Computed values

We ran Boltzmann transport with scattering in proportion to the density of states (r2SCAN's bands fitted to HSE06's, with spin-orbit coupling) on Mg₄SiS₆ in Cc, no. 9 and found that its Seebeck coefficient with 10²¹ holes per cm³ at 600 K, with scattering in proportion to the density of states is 90 μV/K. We ran Boltzmann transport with scattering in proportion to the density of states (r2SCAN's bands fitted to HSE06's, with spin-orbit coupling) on HgCd₄S₅ in R3m, no. 160 and found that its Seebeck coefficient with 10²¹ holes per cm³ at 600 K, with scattering in proportion to the density of states is 35 μV/K.